Computed values

Calculations on tetragonal Rb₂CaCdF₆ in #127 with DD-r²SCANH with spin-orbit coupling yield a lowest direct band-to-band transition energy minus band gap in DD-r2SCANH of 0.00 eV.
With DD-r²SCANH with spin-orbit coupling, we obtain for orthorhombic ordered Mg₀.₅Cd₀.₅Te in #65 a lowest direct band-to-band transition energy minus band gap in DD-r2SCANH of 0.00 eV.
Calculations on triclinic Li₃Cu₃Zn₂Al₆SeS₁₃ in #1 with DD-r²SCANH with spin-orbit coupling yield a lowest direct band-to-band transition energy minus band gap in DD-r2SCANH of 0.10 eV.
Calculations on cubic Ca₃NF₃ in #221 with DD-r²SCANH yield a lowest direct band-to-band transition energy minus band gap in DD-r2SCANH of 0.00 eV.
Calculations on monoclinic Sr₃Ge₂Sb₄ in #14 with DD-r²SCANH with spin-orbit coupling yield a lowest direct band-to-band transition energy minus band gap in DD-r2SCANH of 0.05 eV.
Calculations on rhombohedral MgHfGe₃O₉ in #148 with DD-r²SCANH with spin-orbit coupling yield a lowest direct band-to-band transition energy minus band gap in DD-r2SCANH of 0.18 eV.
With DD-r²SCANH, we obtain for cubic MgS (magnesium sulfide) in #216 a lowest direct band-to-band transition energy minus band gap in DD-r2SCANH of 0.00 eV.
Calculations on Na2Ti3O7 in P21/m with DD-r²SCANH yield a lowest direct band-to-band transition energy minus band gap in DD-r2SCANH of 0.03 eV.
With DD-r²SCANH with spin-orbit coupling, we obtain for orthorhombic Ti₇Sn₃O₂₀ in #65 a lowest direct band-to-band transition energy minus band gap in DD-r2SCANH of 0.00 eV.
Calculations on Hg3Cd2Be5Te10 in I-42d with DD-r²SCANH with spin-orbit coupling yield a lowest direct band-to-band transition energy minus band gap in DD-r2SCANH of 0.00 eV.
Calculations on monoclinic Li₂LuSiN₃ in #12 with DD-r²SCANH with spin-orbit coupling yield a lowest direct band-to-band transition energy minus band gap in DD-r2SCANH of 0.00 eV.
Calculations on hexagonal CaO (quicklime) in #194 with DD-r²SCANH yield a lowest direct band-to-band transition energy minus band gap in DD-r2SCANH of 0.39 eV.
Calculations on Tl2CuVTe4 in Fddd with DD-r²SCANH with spin-orbit coupling yield a lowest direct band-to-band transition energy minus band gap in DD-r2SCANH of 0.18 eV.
Calculations on monoclinic LiCa₂Mg₂AlN₄ in #12 with DD-r²SCANH yield a lowest direct band-to-band transition energy minus band gap in DD-r2SCANH of 0.00 eV.
Calculations on monoclinic Al₃NbO₄(PO₄)₂ in #13 with DD-r²SCANH with spin-orbit coupling yield a lowest direct band-to-band transition energy minus band gap in DD-r2SCANH of 0.08 eV.
With DD-r²SCANH with spin-orbit coupling, we obtain for tetragonal ordered Ge₀.₂Si₀.₈C in #82 a lowest direct band-to-band transition energy minus band gap in DD-r2SCANH of 0.61 eV.
With DD-r²SCANH with spin-orbit coupling, we obtain for rhombohedral LiInO₂ (lithium indium oxide) in #166 a lowest direct band-to-band transition energy minus band gap in DD-r2SCANH of 0.14 eV.
With DD-r²SCANH with spin-orbit coupling, we obtain for hexagonal Sr₄CuSbTe₃ in #194 a lowest direct band-to-band transition energy minus band gap in DD-r2SCANH of 0.76 eV.
Calculations on tetragonal PbSiO₄ in #141 with DD-r²SCANH with spin-orbit coupling yield a lowest direct band-to-band transition energy minus band gap in DD-r2SCANH of 0.00 eV.
With DD-r²SCANH with spin-orbit coupling, we obtain for tetragonal BaBr₂F₈ (barium tetrafluorobromate) in #82 a lowest direct band-to-band transition energy minus band gap in DD-r2SCANH of 0.03 eV.
Calculations on CaSnF6 in Fm-3m with DD-r²SCANH with spin-orbit coupling yield a lowest direct band-to-band transition energy minus band gap in DD-r2SCANH of 0.00 eV.
Calculations on rhombohedral ordered RuGe₀.₂₅Si₀.₇₅ in #146 with DD-r²SCANH with spin-orbit coupling yield a lowest direct band-to-band transition energy minus band gap in DD-r2SCANH of 0.12 eV.
With DD-r²SCANH with spin-orbit coupling, we obtain for tetragonal Ag₂BeO₄ in #129 a lowest direct band-to-band transition energy minus band gap in DD-r2SCANH of 0.17 eV.
Calculations on cubic Rb₂LiInF₆ in #225 with DD-r²SCANH with spin-orbit coupling yield a lowest direct band-to-band transition energy minus band gap in DD-r2SCANH of 0.00 eV.